Calculated properties

Compound; Space group; Method; Remark; Result
NbRuCoAl9; R3, #146; PET-OMat-S (machine-learned potential); -; "second-order elastic constant C44 77.60 GPa; Poisson's ratio (Hill) 0.294; longitudinal sound velocity vl (polycrystalline) 6.466 km s⁻¹; transverse acoustic velocity vT in polycrystalline form 3.490 km s⁻¹; Debye temperature derived from elastic moduli 468.9 K"
FeCoAl; I4mm, #107; r²SCAN; doubtful; "second-order elastic constant C44 124.3 GPa; orbital moment of the most magnetic element 0.055 μB; Poisson's ratio (Hill) 0.249; longitudinal sound velocity vl (polycrystalline) 6.432 km s⁻¹; transverse acoustic velocity vT in polycrystalline form 3.718 km s⁻¹; Debye temperature derived from elastic moduli 536.4 K"
TaTiW2; Fm-3m; vdW-DF2; -; "second-order elastic constant C44 55.44 GPa; Poisson's ratio (Hill) 0.374; longitudinal sound velocity vl (polycrystalline) 4.359 km s⁻¹; transverse acoustic velocity vT in polycrystalline form 1.954 km s⁻¹; Debye temperature derived from elastic moduli 252.6 K"
Fe2CoNi; P4/mmm; EAM (force field); doubtful: it relaxed to a cell whose proportions differ from the given one's by over 8%; "second-order elastic constant C44 116.0 GPa; Poisson's ratio (Hill) 0.345"